When RbK2AgF4 (Cmcm) is calculated with r2SCAN, the average Bader charge of Rb is 0.89 e, the average Bader charge of K is 0.87 e, the average Bader charge of Ag is 0.69 e and the average Bader charge of F is -0.83 e. When Li3Mg3In2 (R3m) is calculated with r2SCAN, the average Bader charge of Li is 0.85 e, the average Bader charge of Mg is 1.30 e and the average Bader charge of In is -3.23 e. We ran r2SCAN on Li4Nd3Ge4 (Immm) and found that its average Bader charge of Li is 0.83 e, its average Bader charge of Nd is 1.42 e and its average Bader charge of Ge is -1.90 e. We ran r2SCAN+rVV10 on Y3SnTe2 (C2/c) and found that its average Bader charge of Y is 1.68 e, its average Bader charge of Sn is -2.04 e and its average Bader charge of Te is -1.50 e. We ran r2SCAN on Nb2PdSi2 (C2/m) and found that its average Bader charge of Nb is 1.01 e, its average Bader charge of Pd is -1.16 e and its average Bader charge of Si is -0.43 e. We ran r2SCAN on Ca5Pt2Sn5 (C2/m) and found that its average Bader charge of Ca is 1.36 e, its average Bader charge of Pt is -1.54 e and its average Bader charge of Sn is -0.74 e. When KFeP2O7 (P21/c) is calculated with r2SCAN+U, the average Bader charge of K is 0.90 e, the average Bader charge of Fe is 2.09 e, the average Bader charge of P is 3.88 e and the average Bader charge of O is -1.54 e. We ran r2SCAN on YH3 (Fm-3m) and found that its average Bader charge of Y is 1.94 e and its average Bader charge of H is -0.65 e.